- AlB2-type CrB2 (P6/mmm): PBEsol+DMFT largest long-lived d-shell local moment in the paramagnetic state 0.826 μB, maximum short-time (τ = 0) d-shell moment 2.031 μB, quasiparticle mass enhancement 1/Z 1.993
- orthorhombic NdCo2Cd (Pmma): PBEsol+DMFT largest long-lived d-shell local moment in the paramagnetic state 0.727 μB, maximum short-time (τ = 0) d-shell moment 1.557 μB
- FeWP2 (P63/mmc): PBEsol+DMFT largest long-lived d-shell local moment in the paramagnetic state 0.341 μB, maximum short-time (τ = 0) d-shell moment 1.645 μB, quasiparticle mass enhancement 1/Z 1.358
- tetragonal Hf4MnFeIr2 (P4/nmm), (2,2) superlattice: PBEsol+DMFT largest long-lived d-shell local moment in the paramagnetic state 0.931 μB, maximum short-time (τ = 0) d-shell moment 1.855 μB, quasiparticle mass enhancement 1/Z 1.986
- V3Cr3Au2 (R32), 1 + 1 superlattice: PBEsol+DMFT largest long-lived d-shell local moment in the paramagnetic state 0.837 μB, maximum short-time (τ = 0) d-shell moment 2.245 μB, quasiparticle mass enhancement 1/Z 1.720
- orthorhombic Pd4Au (Immm): PBEsol+DMFT largest long-lived d-shell local moment in the paramagnetic state 0.128 μB, maximum short-time (τ = 0) d-shell moment 0.714 μB, quasiparticle mass enhancement 1/Z 1.228
- tetragonal Ca2PtRhSi2 (P-4m2), (1,1) superlattice: PBEsol+DMFT largest long-lived d-shell local moment in the paramagnetic state 0.050 μB, maximum short-time (τ = 0) d-shell moment 1.144 μB, quasiparticle mass enhancement 1/Z 1.023
- rhombohedral BaSrRuNbO6 (R-3m), (2,2) superlattice: PBEsol+DMFT largest long-lived d-shell local moment in the paramagnetic state 0.837 μB, maximum short-time (τ = 0) d-shell moment 1.405 μB, quasiparticle mass enhancement 1/Z 2.942
- tetragonal Cr2B (I4/mcm): PBEsol+DMFT largest long-lived d-shell local moment in the paramagnetic state 0.204 μB, maximum short-time (τ = 0) d-shell moment 1.911 μB, quasiparticle mass enhancement 1/Z 1.251
- La2ZrTiSiGe (P222), 2 + 2 superlattice: PBEsol+DMFT largest long-lived d-shell local moment in the paramagnetic state 0.441 μB, maximum short-time (τ = 0) d-shell moment 1.676 μB, quasiparticle mass enhancement 1/Z 1.134
- monoclinic NbMo5 (C2/m): PBEsol+DMFT largest long-lived d-shell local moment in the paramagnetic state 0.089 μB, maximum short-time (τ = 0) d-shell moment 1.756 μB, quasiparticle mass enhancement 1/Z 1.098
- tetragonal Sc2Ti2GaGe (P4mm), (1,1) superlattice: PBEsol+DMFT largest long-lived d-shell local moment in the paramagnetic state 0.357 μB, maximum short-time (τ = 0) d-shell moment 1.674 μB, quasiparticle mass enhancement 1/Z 1.264